Computed values

DFT (r2SCAN) predicts that a Zn atom (bonded to 4 O; to 5 O without the defect; 3.73 Å from the defect) at an O vacancy holding two H (charge +2; as one H on metal and a hydroxyl; the missing O was bonded to 2 In and 1 Ga; nearest metals Ga at 1.8 Å, In at 2.3 Å, In at 2.4 Å, Ga at 3.2 Å and In at 3.4 Å) in low-density amorphous InGaZnO4 (5.24 g/cm³) (remark: not checked against measurements; a learned potential made the glass; without the cell's charged background, about 0.2 eV higher per unit of positive charge; with the core hole its sign may differ) has an initial-state contribution to the Zn 1s binding energy shift from the average over Zn atoms in the defect-free film of -0.41 eV and a Zn 1s binding energy shift without final-state effects, relative to the same atom in the absence of the defect of 0.19 eV.